Calculated properties

crystal  functional  r2SCAN band gap with spin-orbit coupling [eV]
δ-Mg(BH4)2  r2SCAN+SOC  5.86